Computed values

With r²SCAN+U, we obtain for the (10-1) surface of Na4CoO4 (P-1) (ending in Na over NaO) a shift of the outer Na atoms toward the vacuum, relative to the slab midplane of -0.41 angstrom.